{"compound": "copper(111)", "system": "film thickness 10.3 Å", "experimental value": "Cu (Fm-3m): mean surface energy 1.65 J/m² (solid-vapor)", "method": "PET-MAD-S 1.6 (machine-learned potential)", "surface energy γ [J/m2]": 1.6}
{"compound": "hexagonal PbTaSe2(11-20)", "space_group": "P-6m2", "system": "film thickness 3.4 Å", "method": "PW91", "remark": "doubtful: it includes the strain energy of another functional's geometry", "surface energy γ [J/m2]": 0.7}
{"compound": "cubic ordered Ta0.25Nb0.75(110)", "space_group": "Fm-3m", "system": "film thickness 9.3 Å", "method": "MACE-MPA-0 (machine-learned potential)", "surface energy γ [J/m2]": 2.1}
{"compound": "orthorhombic Al2CuRu(110)", "space_group": "Cmme", "system": "film thickness 4.3 Å", "method": "MACE-MPA-0 (machine-learned potential)", "surface energy γ [J/m2]": 1.6}
{"compound": "orthorhombic MnV3(010)", "space_group": "Cmmm", "system": "film thickness 6.4 Å", "method": "PBE", "remark": "doubtful", "surface energy γ [J/m2]": 2.7}
{"compound": "orthorhombic WGeSi(001)", "space_group": "Cmcm", "system": "film thickness 9.3 Å", "method": "r²SCAN", "remark": "doubtful: it includes the strain energy of another functional's geometry", "surface energy γ [J/m2]": 2.1}
{"compound": "monoclinic Cd2P3Cl(001)", "space_group": "C2/c", "system": "film thickness 3.8 Å", "method": "SevenNet-l3i5+D3(BJ) (machine-learned potential)", "remark": "doubtful", "surface energy γ [J/m2]": 0.5}
{"compound": "BaMgC2O6", "space_group": "R-3m", "system": "(11-20) surface, 5.0 Å film", "method": "PBEsol", "surface energy γ [J/m2]": 0.8}
{"compound": "monoclinic GeSi2N4(010)", "space_group": "P21/m", "system": "film thickness 5.9 Å", "method": "PBE", "remark": "doubtful: it includes the strain energy of another functional's geometry", "surface energy γ [J/m2]": 2.3}
{"compound": "monoclinic GaAgSeTe(010)", "space_group": "Cm", "system": "film thickness 5.9 Å", "method": "PBEsol", "remark": "doubtful: the cells may differ in a second way, such as a distortion that only some of them made, so their differences needn't come from the stated change", "surface energy γ [J/m2]": 0.6}
{"compound": "anti-CdI2-type Ti2O", "space_group": "P-3m1", "system": "(10-10) surface, 10.3 Å film", "method": "PBE", "surface energy γ [J/m2]": 2.6}
{"compound": "monoclinic Rh4Ru3(100)", "space_group": "C2/m", "system": "film thickness 4.5 Å", "method": "PET-OMAD-S (machine-learned potential)", "surface energy γ [J/m2]": 2.8}
{"compound": "tetragonal SnZrSr2O6(100)", "space_group": "I4/m", "system": "film thickness 11.6 Å", "method": "MACE-MPA-0+D3(BJ) (machine-learned potential)", "surface energy γ [J/m2]": 1.4}
{"compound": "orthorhombic ordered Hg0.5Zn0.5F2(100)", "space_group": "Cmmm", "system": "film thickness 3.5 Å", "method": "LDA", "surface energy γ [J/m2]": 0.6}
{"compound": "Co2NiSi6", "space_group": "I4/mmm", "system": "(101) surface, 3.7 Å film", "method": "PBE", "surface energy γ [J/m2]": 1.5}
{"compound": "θ-alumina(001)", "space_group": "C2/m", "system": "film thickness 10.9 Å", "experimental value": "Al2O3 (phase not stated): mean surface energy 0.905 J/m² (face)", "method": "PBE+D3", "remark": "doubtful: it includes the strain energy of another functional's geometry", "surface energy γ [J/m2]": 1.8}